crystal  theory  remark  result
free-standing monolayer GeS (puckered)  r2SCAN+rVV10 + spin-orbit coupling  such values missed their lab check  absolute VBM energy (vacuum level = 0) -5.34 eV
hydroxylated rutile SnO2(110), with 4.7 terminal OH and 4.7 bridging OH per nm²  HSE06//r2SCAN+rVV10  a thin slab's edges, which may be those of its other face  VBM energy with respect to the vacuum level -8.38 eV; absolute CBM position (vacuum level at 0) -5.00 eV
free-standing monolayer SnSe (puckered)  r2SCAN+rVV10  such values missed their lab check  absolute VBM energy (vacuum level = 0) -4.65 eV
bare Cu2O(111)  r2SCAN+rVV10  the surface is metastable, as it has a lower form; a thin slab's edges, which may be those of its other face  VBM energy with respect to the vacuum level -5.16 eV; absolute CBM position (vacuum level at 0) -4.29 eV
free-standing monolayer 1T-ZrS2  HSE  such values missed their lab check  absolute VBM energy (vacuum level = 0) -7.11 eV
bare Si(111), with adatoms and rest atoms (2×2)  r2SCAN+rVV10  a thin slab's edges, which may be those of its other face  VBM energy with respect to the vacuum level -5.08 eV; absolute CBM position (vacuum level at 0) -4.40 eV
free-standing monolayer WSe2 (2H) under 4% biaxial tension  HSE  such values missed their lab check  absolute VBM energy (vacuum level = 0) -5.59 eV
free-standing monolayer h-BN  rev-vdW-DF2  such values missed their lab check  absolute VBM energy (vacuum level = 0) -5.97 eV
fluorinated bixbyite Y2O3(111), with 3.1 bridging F per nm²  r2SCAN+rVV10  a thin slab's edges, which may be those of its other face  VBM energy with respect to the vacuum level -6.03 eV; absolute CBM position (vacuum level at 0) -1.80 eV
free-standing monolayer WS2 (2H) under 4% biaxial tension  HSE  such values missed their lab check  absolute VBM energy (vacuum level = 0) -5.89 eV
bare amorphous HfO2  r2SCAN+rVV10  one small patch, and a learned potential made the glass; a thin slab's edges, which may be those of its other face  VBM energy with respect to the vacuum level -7.07 eV; absolute CBM position (vacuum level at 0) -2.80 eV
hydroxylated MgO(111), with 13.1 bridging OH per nm²  HSE06//r2SCAN+rVV10  a thin slab's edges, which may be those of its other face  VBM energy with respect to the vacuum level -4.51 eV
free-standing monolayer PdSe2 (pentagonal)  rev-vdW-DF2  such values missed their lab check  absolute VBM energy (vacuum level = 0) -5.60 eV
fluorinated hexagonal La2O3(0001), with 15.0 F per nm²  HSE06//r2SCAN+rVV10  one of several forms of this termination; the surface is metastable, as it has a lower form; a thin slab's edges, which may be those of its other face  VBM energy with respect to the vacuum level -7.49 eV; absolute CBM position (vacuum level at 0) -2.29 eV
free-standing monolayer SnS (puckered)  dielectric-dependent range-separated hybrid r2SCAN  such values missed their lab check  absolute VBM energy (vacuum level = 0) -5.67 eV
AlN(10-10), with one OH on each top Al and one H on each top N  r2SCAN+rVV10  the surface is metastable, as it has a lower form; a thin slab's edges, which may be those of its other face  VBM energy with respect to the vacuum level -6.92 eV; absolute CBM position (vacuum level at 0) -1.83 eV